Calculated properties

Crystal	Symmetry	Theory	Reflectance (450 nm) [%]	Reflectance (550 nm) [%]	Reflectance (633 nm) [%]	Reflectance (650 nm) [%]
ε-Sn2Au	-	r²SCAN	71	70	70	69
MgAu12In3	P4/mmm	r²SCAN	60	67	75	76